Computed values

The point defect V_{O} in tetragonal rutile tin dioxide (net spin 0 μB at charge +2 and 1 μB at charge +1) was studied in r2SCAN (remark: such energies were too low in their lab check), where its vertical photoionization energy for electron emission from charge state +1 equals 1.20 eV and its E_em for hole capture at q = +1 (vertical, if radiative) equals 0.58 eV.
Within optB88-vdW//rev-vdW-DF2, CH₃CH(CH₃)NCHCH* → CH₃CH(CH₂)NCHCH* + H* on the Ni/Si-terminated NiSi(010) surface (lattice parameters b < a < c) (remark: not checked against measurements) is found to have a Δ_rE for separately adsorbed species of -0.45 eV.
Within r2SCAN, an In atom (neighbours O at 2.10, 2.15, 2.21 and 2.25 Å; H at 1.83 Å; nearest metal In at 3.53 Å; 1.83 Å from the defect) at an O vacancy holding two H (charge 0; as two H on metals; the missing O was bonded to 3 In; nearest metals In at 2.0 Å, In at 2.1 Å, In at 2.2 Å, In at 3.3 Å and Zn at 3.3 Å) in indium zinc oxide (amorphous, 5 In per 1 Zn) (remark: such values missed their lab check, which had only other elements; a learned potential made the glass; the sign means little, as η is near 1) is found to have a C_Q(¹¹⁵In) of 250 MHz and an EFG asymmetry parameter η of 0.89.
Within r2SCAN, an O atom (bonded to 3 In and 1 Zn; 3.68 Å from the defect) at interstitial H (charge +1; as a hydroxyl; nearest metals Zn at 2.3 Å, In at 2.4 Å, In at 2.6 Å, In at 2.7 Å and In at 3.5 Å) in non-crystalline In–Ga–Zn oxide with [In]:[Ga]:[Zn] = 3:2:1 (remark: not checked against measurements; a learned potential made the glass; without the cell's charged background, about 0.2 eV higher per unit of positive charge; with the core hole its sign may differ) is found to have a ΔE_B(O 1s, initial state) with respect to the pristine-film O average of -0.07 eV and an O 1s BE shift (initial state only, same atom, defective minus pristine) of 0.18 eV.
Within DD-PBE0 on HSE06 geometries, the Mnᵢ-Au_{Si} associate in diamond cubic silicon (charge 0, spin 2, about Cs symmetry, nucleus: Si with 4 Si at 2.32 to 2.43 Å and 1 Mn at 2.50 Å, 2.5 Å from the atom with the most spin) (remark: sensitive to the k-mesh; the isotropic part lacks core polarization) is found to have an isotropic ²⁹Si hyperfine parameter A_iso of 4.35 MHz and an anisotropic ²⁹Si hyperfine constant b (A∥ = a + 2b) of 1.44 MHz.
CH₂OH adsorbed on the (111) surface of iridium precovered with 1.9 hfac per nm² (1.61 nm² cell, hfac: hexafluoroacetylacetonate) was studied in rev-vdW-DF2, where its net Bader charge of the adsorbate equals 0.04 e, its work function change upon adsorption, ΔΦ equals -0.23 eV and its top harmonic vibrational frequency of the adsorbed species equals 3215 cm^-1.
Within PBE0-D3(BJ) on r2SCAN+rVV10 geometries, the reaction Hf-O + HBr → Hf-Br + H-O of one molecule with one Hf-O bond in amorphous phase of Hf₂Si₂O₅N₂ (at one 2.24 Å bond picked for a low product, with the attacked Hf bonded to 6 O, and the leaving O to 1 Si and 2 Hf at angles of 98° and 142° to the bond) (remark: the same calculation in r2SCAN+rVV10 missed its lab check on reaction energies; a learned potential made the glass; other bonds change too; the search is unsure in glasses with a metal; the molecule splits at another bond first) is found to have an energy of reaction from the separated gas molecule and glass, negative when energetically favored of -1.47 eV.
1L Ga₂Se₂Te (α-In₂Se₃ prototype, bottom→top Se-Ga-Te-Ga-Se) (in a form with sixfold metals and the middle anion off-centre, on its own relaxed lattice) was studied in LDA (remark: not checked against measurements; rough, as the gap is nearly or fully closed; the gap closes away from the polar form, so it's sensitive to the k-mesh; the polar form is unstable), where its relative energy with respect to the polar structure equals -20.06 meV per 5-atom cell.
an O vacancy near the interface of a-Al₂O₃ on ML WSe₂ (1.7 Å into the amorphous Al2O3 from interface 1, at a site bonded to 3 Al) was studied in HSE06+D3(BJ) (remark: one site in one model), where its total spin moment in charge state +1 equals 1 μB, its d_min(Al–Al) across the vacancy, q = +1 equals 3.01 Å and its highest Hirshfeld atomic spin density, on Al, q = +1 equals 0.30 μB.
Within rev-vdW-DF2, the reaction MoOF4(g) + 5/3 CH3CH(CH3)OH(g) → Mo(s) + 3/2 CH3C(CH3)O(g) + 1/2 CO2(g) + 1/6 H2O(g) + 4 HF(g) (remark: this method missed its lab check, putting depositions too far uphill) is found to have an electronic reaction energy ΔE_r of 2.99 eV, a Gibbs reaction energy at 200 °C, all gases at 1 bar each of 0.37 eV, a Gibbs reaction energy at 300 °C, all gases at 1 bar each of -0.14 eV and a Gibbs reaction energy at 400 °C, all gases at 1 bar each of -0.64 eV.
Within optB88-vdW//rev-vdW-DF2, the reaction CH3CH2OH* → CH3CHOH* + H* on Rh(111) precovered with 9.9 F per nm² (1.01 nm² cell) (remark: the same calculation in rev-vdW-DF2 missed its lab check on clean surfaces' barriers; includes a transfer of charge that depends on the cell, and is probably overstated) is found to have an E_a,rev (from separately adsorbed products) of 1.27 eV.
Within HSE06//r2SCAN+rVV10, the reaction N(surface) + 3 HCl(g) → 3 Cl(surface) + NH3(g) on chlorine-modified β-Si₃N₄(101̄0), obtained from the clean surface by replacing 2.3 N/nm² with 3 Cl apiece (1.32 nm² cell) (remark: not checked against measurements; a rebuilt layer, which a real surface needn't reach) is found to have a mean reaction energy between 1.5 nm⁻² and this coverage of -3.77 eV.
Within transition-state theory on RPBE//r2SCAN+rVV10, the reaction O-VOCl2* + NH3 → O-VOCl(NH2)* + HCl (co-reactant's ligand exchange; following O-H* + VOCl3 → O-VOCl2* + HCl; the grafted V is bonded to one O of the surface) on silanol-terminated SiO₂(101) in the α-cristobalite structure, α_OH = 4.9 OH/nm² (single silanols only) (1.63 nm² cell) (remark: r2SCAN+rVV10 missed its lab check on barriers) is found to have a log10 k (s⁻¹) for barrier crossing from the adsorbed state, 300 °C of 3.9.
the reaction Ru(EtCp)(dmpd)* + O* → Ru(dmpd)* + cyclo[C(CH2CH3)(O)CHCHCHCH]* on Ru(10-15) precovered with 5.9 O per nm² (1.69 nm² cell, dmpd: 2,4-dimethylpentadienyl) was studied in optB88-vdW//rev-vdW-DF2 (remark: the same calculation in rev-vdW-DF2 missed its lab check on clean surfaces' barriers; the layer rearranges into a higher form than its reference, and a lower one may exist; the barrier may be far too high, as the path may not begin at the reactant's lowest pose; the search may have missed a lower arrangement of the layer; the barrier may be too low, as DFT didn't follow the whole path; DFT didn't follow the whole path; the saddle is mainly another motion than the bond's breaking), where its E_a relative to separately adsorbed reactants equals 3.33 eV.
Within ωB97X-D3(BJ), the gas-phase protolysis InCp + HBr → InBr + CpH is found to have a r(In–C) of the reacting bond in the first reactant of 2.59 Å, a MBO(In–C) for the reacting bond in the first reactant of 1.35, a q(In) (Hirshfeld, reactant 1) of 0.23 e, a H–Br interatomic distance for the bond undergoing reaction in the second reactant of 1.42 Å and a Mayer bond order of the reacting H-Br bond in the second reactant of 0.99.
3C-SiC (F-43m) with Zn on 6.25% of the C sites (3.0×10²¹ cm⁻³) (periodic array of neutral dopants, at the undoped r2SCAN lattice, no spin-orbit coupling) was studied in LAK on r2SCAN geometries (remark: not checked against measurements), where its net magnetisation per impurity atom equals 2 μB, its μ(Zn) equals 0.43 μB and its magnetic moment μ_NN on the neighbors of Zn equals 0.40 μB.